Calculated properties

| Compound | Case | Functional | Remark | Maximum Ar penetration depth (measured from the highest target atom, negative above it) [angstrom] | Closest-approach distance r_min of the projectile to any carbon atom [angstrom] |
|---|---|---|---|---|---|
| (0001) surface of graphite | one impact of a neutral 5 eV Ar atom, incident at 45° from the normal, on a line that passes 1.42 Å from C at the top and 0.43 Å from C at the top, slab at 0 K | r2SCAN molecular dynamics | one trajectory, not a mean | -2.01 | 2.33 |